First-principles data

ZrSeS/PtTeSe heterobilayer | r2SCAN+rVV10 with HSE06 band edges (remark: this method failed a lab check: barrier for holes) | E_v(PtTeSe) - E_v(ZrSeS) 0.555 eV
I-42d CuInSe2(101) on I-42d CuGaSe2(101), fit 2 | r2SCAN+rVV10 | interfacial work of separation 1.23 J/m² | minimum distance across the interface 2.39 angstrom | potential energy step across the interfacial dipole layer 0.09 eV